crystal	symmetry	case	theory	result
triclinic MgCr2P2O8	P-1	-	r²SCAN+U shifted to the HSE06 gap	n(589 nm) at 44° from the b axis 1.69; refractive index at 589 nm for light polarized at 20° to a 1.71; principal refractive index at 589 nm (axis inclined 34° to c) 1.73
monoclinic FeHoGe2	P21/m	-	r2SCAN	PDOS(EF) of holmium 5d orbitals per eV per atom of Ho 0.47; PDOS(EF) of iron 3d orbitals per eV per atom of Fe 0.80; PDOS(EF) of germanium 4s orbitals per eV per atom of Ge 0.030; PDOS(EF) of germanium 4p orbitals per eV per atom of Ge 0.21
tetragonal AuCoLa2C	P4/mmm	-	r2SCAN	calculated Eg 0.00 eV
tetragonal Ni3MnCa2Ge4	P-4m2	-	r2SCAN	resistivity × MFP, worst axis 36.2 ×10⁻¹⁶ Ω m²
TiPdCd	P4/nmm	-	r2SCAN	average Bader volume of Ti 12.3 Å^3; average Bader volume of Pd 20.0 Å^3; average Bader volume of Cd 19.2 Å^3
rhombohedral In2TlNaBr8	R32	-	r²SCAN+rVV10	formation energy from the elements -1.07 eV per atom
rhombohedral Y8CAs3Se3	R-3m	-	r²SCAN+rVV10	PDOS(EF) of yttrium 4d orbitals per eV per atom of Y 0.76; PDOS(EF) of carbon 2p orbitals per eV per atom of C 0.042; PDOS(EF) of arsenic 4s orbitals per eV per atom of As 0.003; PDOS(EF) of arsenic 4p orbitals per eV per atom of As 0.092; PDOS(EF) of selenium 4p orbitals per eV per atom of Se 0.077
monoclinic PaSc2Rb2S6	C2/m	-	r²SCAN+rVV10 shifted to the HSE06 gap	refractive index n (λ → ∞) 2.22; high-frequency relative permittivity 4.93; refractive index n (λ = 589 nm) 2.08; static electronic birefringence 0.250; double refraction for 589 nm light 0.033; direct optical absorption onset E_onset at 1 μm⁻¹ 1.66 eV
Pd14GaSn	P4/mmm	-	r2SCAN	dNN(Pd–Ga) 2.72 Å; nearest-neighbour Pd–Pd distance 2.74 Å; dNN(Pd–Sn) 2.75 Å
tetragonal SnSrAs	P4/nmm	-	r²SCAN+rVV10	PDOS(EF) of strontium 4d orbitals per eV per atom of Sr 0.11; PDOS(EF) of tin 5s orbitals per eV per atom of Sn 0.047; PDOS(EF) of tin 5p orbitals per eV per atom of Sn 0.36; PDOS(EF) of arsenic 4s orbitals per eV per atom of As 0.003; PDOS(EF) of arsenic 4p orbitals per eV per atom of As 0.32
rhombohedral Au2AgTa	R3m	-	r2SCAN	formation energy from the elements 0.00 eV per atom
tetragonal MnW2Ti2	I4/mmm	-	r2SCAN	bare Drude plasma energy 4.91 eV; minimum unscreened plasma energy over polarizations 3.53 eV; first (lowest) plasmon energy 15.17 eV; solar absorptance of an opaque sample 40 %; visible light transmittance of a 10 nm film 20 %; hyperbolic spectral bandwidth Δ(ħω) 0.00 eV
triclinic CuTl2NaF8	P-1	-	r²SCAN+U	DOS at the Fermi level 0.11 per eV per atom
monoclinic Sn2La4P	C2/m	119Sn Mössbauer parameters	r2SCAN	tin isomer shift referenced to SnO2 or CaSnO3 1.91 mm/s; Sn Mössbauer ΔEQ -1.59 mm/s; EFG tensor eigenvalue Vzz for Sn 18.6 ×10²¹ V/m²; EFG asymmetry (Sn) 0.45
K3(BF4)F2	Cmc21	-	r2SCAN	dNN(B–F) 1.38 Å; dNN(K–F) 2.52 Å
CuScSnS3	P21/m	-	r2SCAN	me* at 27° from [101] 0.31 m_e; electron effective mass along the b axis 1.0 m_e; me* at 4° from [10−1] 3.9 m_e